## Ru₃As₂ (No. 164)
hybrid DFT (HSE06) results
remark: without LO-TO splitting
ω_max(Γ): 308 1/cm

## InGa₂B₂As₅ (No. 160)
PET-MAD-S 1.6 (machine-learned potential) results
B0: 77 GPa

## LaCu2Pt3 (Cmmm)
DFT (PBEsol) results
V/N: 17 Å3/atom

## Y₄Pt₃Pd (No. 123)
DFT (LDA) results
electronic density of states near the Fermi level (within about 0.2 eV): 0.593 states/eV per atom

## Sr₃PbTe₄ (No. 47)
GAM results
mean electronic dielectric constant ε∞: 7.911
polarization-averaged long-wavelength refractive index: 2.813

## MoCu₃ (No. 25)
hybrid DFT (HSE06) results
computed VBM–CBM gap: 0.0 eV

## InAl3As2Sb2 (R3m), +3% biaxial strain in the (0001) plane
PET-OMAD-S (machine-learned potential) results
lowest optical-branch frequency at the BZ center (negative for an imaginary mode): 39.61 1/cm

## AlGa₃Si₂O₁₀ (No. 34)
DFT (r2SCAN) results
low-frequency dielectric constant: 8